{"formula": "monoclinic K₄RuIrO₆", "sg": "C2", "xc": "PBEsol", "remark": "doubtful: it includes the strain energy of another functional's geometry", "formation enthalpy [eV/atom]": -1.18}